Calculated properties

- hafnium titanium nitride (HfTi$_{2}$N$_{3}$) [P$\bar{3}$m1], (10$\bar{1}$0) facet, 10.7 Å thick film: PET-MAD-S 1.6 (machine-learned potential) surface formation energy 2.80 J/m^2
- W2MoSiGe5 [C2], (001) surface, 13.5 Å film: SevenNet-0 (machine-learned potential) surface formation energy 0.66 J/m^2
- RuCuAl2 [P4/mmm], (110) surface, 6.5 Å film: PET-OMAD-S (machine-learned potential) surface formation energy 1.84 J/m^2
- rutile germanium(IV) oxide(001) surface [P4$_{2}$/mnm], 7.3 Å thick film: r2SCAN surface formation energy 2.43 J/m^2
- Nb-W-Mo compound NbWMo [Fmm2], (010) facet, 4.5 Å thick film: PBE (remark: doubtful: it includes the strain energy of another functional's geometry) surface formation energy 2.76 J/m^2
- ordered CdS$_{0.5}$Se$_{0.5}$(100) surface [Pmn2$_{1}$], 8.3 Å thick film: LDA surface formation energy 0.43 J/m^2
- NaBiS$_{2}$ (sodium bismuth disulfide) [R$\bar{3}$m], (11$\bar{2}$0) facet, 6.0 Å thick film: PBEsol surface formation energy 0.69 J/m^2
- Zr2VCoH6 [Amm2], (010) surface, 3.6 Å film: PBE surface formation energy 1.39 J/m^2
- MgO [Fm-3m], (001) surface, 10.4 Å film: SevenNet-0+D3(BJ) (machine-learned potential) surface formation energy 1.31 J/m^2 [expt.: surface energy = 1.15 J/m² (single crystal, (001) face, 298 K, in air, cleavage)]
- tantalum niobium carbide (TaNb$_{2}$C$_{3}$) [I4/mmm], (001) facet, 13.4 Å thick film: r2SCAN (remark: doubtful: it includes the strain energy of another functional's geometry) surface formation energy 1.52 J/m^2
- CdHfO$_{3}$ (cadmium hafnate) [R3c], (11$\bar{2}$0) facet, 5.5 Å thick film: MACE-MPA-0 (machine-learned potential) surface formation energy 1.03 J/m^2
- CuAl2-type CrSb2 [I4/mcm], (101) surface, 10.8 Å film: PBE surface formation energy 0.59 J/m^2
- NaMgF$_{3}$ (sodium magnesium trifluoride) [Pnma], (001) facet, 5.4 Å thick film: PBEsol surface formation energy 0.62 J/m^2
- Au-In-Ga compound Au$_{2}$InGa$_{2}$ [P6$_{3}$/mmc], (0001) facet, 12.8 Å thick film: LDA (remark: doubtful: it includes the strain energy of another functional's geometry) surface formation energy 1.00 J/m^2
- silver rhodium oxide (AgRhO$_{2}$) [P6$_{3}$/mmc], (10$\bar{1}$0) facet, 13.2 Å thick film: PBEsol surface formation energy 1.15 J/m^2
- indium scandium nitride (InSc$_{2}$N$_{3}$) [P3m1], (11$\bar{2}$0) facet, 6.9 Å thick film: PBE (remark: doubtful: it includes the strain energy of another functional's geometry) surface formation energy 1.55 J/m^2
- Ga$_{3}$Al$_{2}$As$_{3}$Sb$_{2}$(100) surface [I$\bar{4}$m2], 4.2 Å thick film: SevenNet-0 (machine-learned potential) surface formation energy 0.37 J/m^2
- TlBiS$_{2}$ (thallium bismuth disulfide) [R$\bar{3}$m], (11$\bar{2}$0) facet, 8.2 Å thick film: rSCAN (remark: doubtful: it includes the strain energy of another functional's geometry) surface formation energy 0.26 J/m^2
- ThGe$_{2}$ (thorium digermanide) [Cmmm], (100) facet, 8.0 Å thick film: r2SCAN surface formation energy 1.11 J/m^2
- yttrium gallium aluminum nitride (Y$_{2}$GaAlN$_{4}$) [Cm], (010) facet, 7.0 Å thick film: r2SCAN (remark: doubtful: it includes the strain energy of another functional's geometry) surface formation energy 0.86 J/m^2
- In2AuSb3 [Imm2], (010) surface, 20.9 Å film: r2SCAN+rVV10 surface formation energy 0.57 J/m^2
- ordered Zr$_{0.5}$Ti$_{0.5}$N(11$\bar{2}$0) surface [P$\bar{6}$m2], 9.2 Å thick film: PBE surface formation energy 2.39 J/m^2
- TiTaGeSi3 [C2], (100) surface, 4.3 Å film: PBE surface formation energy 1.54 J/m^2
- AuCu4 [R-3m], (10-11) surface, 9.2 Å film: r2SCAN+rVV10 (remark: doubtful: it includes the strain energy of another functional's geometry) surface formation energy 1.49 J/m^2 [expt.: Cu0.8Au0.2 (alloy): mean surface energy = 1.16 J/m² (1123 K)]
- Ta-Mo compound TaMo$_{5}$ [Cmmm], (010) facet, 13.5 Å thick film: PBE surface formation energy 2.82 J/m^2
- cobalt platinum silicide (CoPtSi$_{4}$) [P4/mmm], (101) facet, 9.6 Å thick film: MACE-MPA-0 (machine-learned potential) surface formation energy 1.20 J/m^2
- fcc copper(311) surface, 4.3 Å thick film: EAM (force field) surface formation energy 1.47 J/m^2 [expt.: Cu (Fm-3m): mean surface energy = 1.7 J/m² (approximate, solid-vapour)]
- ZrSi$_{2}$ (zirconium disilicide) [Cmcm], (001) facet, 3.7 Å thick film: PBE surface formation energy 1.55 J/m^2
- 4H-zinc monosulfide(11$\bar{2}$0) surface, 7.7 Å thick film: MACE-MPA-0 (machine-learned potential) surface formation energy 0.41 J/m^2
- MnSe (manganese monoselenide) [Fm$\bar{3}$m], (001) facet, 7.9 Å thick film: MACE-MPA-0 (machine-learned potential) (remark: not the ground state) surface formation energy 0.24 J/m^2
- MoPt2-type VPt$_{2}$(001) surface, 16.8 Å thick film: MEAM (force field) surface formation energy 2.91 J/m^2
- Au-Ag compound Au$_{5}$Ag [C2/m], (100) facet, 7.2 Å thick film: MACE-MPA-0 (machine-learned potential) surface formation energy 0.62 J/m^2